When a (1 0 0)-oriented surface of BiNa$_2$Rb (space group Pmmn) (10.9 Å thick layer) is calculated with DFT (LDA) (remark: doubtful: it includes the strain energy of another functional's geometry), the E$_{surf}$ is 0.34 J m⁻². We ran DFT-r2SCAN on a (11-20)-oriented surface of MgCa$_4$Te$_5$ (space group R-3m) (6.6 Å thick layer) and found that its E$_{surf}$ is 0.71 J m⁻². We ran DFT-HSE06 on a (11-20)-oriented surface of V$_2$CS (space group R-3m) (9.1 Å thick layer) (remark: doubtful: it includes the strain energy of another functional's geometry) and found that its E$_{surf}$ is 2.12 J m⁻². We ran AM05 on a (1 0 0)-oriented surface of Ni$_5$Pd$_2$Pt$_2$ (space group C2/m) (10.4 Å thick layer) (remark: doubtful: it includes the strain energy of another functional's geometry) and found that its E$_{surf}$ is 2.48 J m⁻². We ran DFT-HSE06 on the (010) surface of LaY2ScO6 (space group Cm) (7.4 Å film) and found that its E$_{surf}$ is 1.01 J m⁻². We ran DFT (LDA) on the (100) surface of Cu8P (space group I4/mmm) (7.6 Å film) (remark: doubtful: it includes the strain energy of another functional's geometry) and found that its E$_{surf}$ is 1.78 J m⁻². We ran r²SCAN+SOC on a (1 1 0)-oriented surface of GaPdBa (space group P2$_1$3) (9.6 Å thick layer) (remark: doubtful: it includes the strain energy of another functional's geometry) and found that its E$_{surf}$ is 0.69 J m⁻². When a (1 0 0)-oriented surface of Pd$_2$Eu$_5$ (space group C2/c) (8.2 Å thick layer) is calculated with PET-OMat-S (machine-learned potential), the E$_{surf}$ is 0.44 J m⁻². We ran PET-OMat-S (machine-learned potential) on a (11-20)-oriented surface of Hg$_2$K$_2$AsSb (space group P3m1) (9.3 Å thick layer) and found that its E$_{surf}$ is 0.22 J m⁻². We ran EAM (force field) on the (100) surface of WCo2Pt (space group I-4m2) (5.5 Å film) and found that its E$_{surf}$ is 2.32 J m⁻². When a (0 0 1)-oriented surface of Al$_2$CuAu$_6$ (space group Fmmm) (12.4 Å thick layer) is calculated with DFT-r2SCAN, the E$_{surf}$ is 1.07 J m⁻². We ran r²SCAN+SOC on a (1 0 0)-oriented surface of PdVNb$_6$ (space group I4/mmm) (4.6 Å thick layer) (remark: doubtful: it includes the strain energy of another functional's geometry) and found that its E$_{surf}$ is 2.22 J m⁻². We ran DFT (LDA) on the (100) surface of In6GaBi2 (space group C2/m) (9.2 Å film) (remark: doubtful: it includes the strain energy of another functional's geometry) and found that its E$_{surf}$ is 0.47 J m⁻². When a (1 0 0)-oriented surface of Tl$_2$CaBr$_4$ (space group C2/m) (6.1 Å thick layer) is calculated with HISS (remark: doubtful: it includes the strain energy of another functional's geometry), the E$_{surf}$ is 0.08 J m⁻². We ran DFT-HSE06 on a (1 1 0)-oriented surface of Cu$_4$Ag (space group I4/mmm) (5.6 Å thick layer) (remark: doubtful: it includes the strain energy of another functional's geometry) and found that its E$_{surf}$ is 1.19 J m⁻². We ran optB88-vdW on a (10-10)-oriented surface of Mo$_3$W$_5$ (space group R32) (4.1 Å thick layer) (remark: doubtful: it includes the strain energy of another functional's geometry) and found that its E$_{surf}$ is 3.46 J m⁻².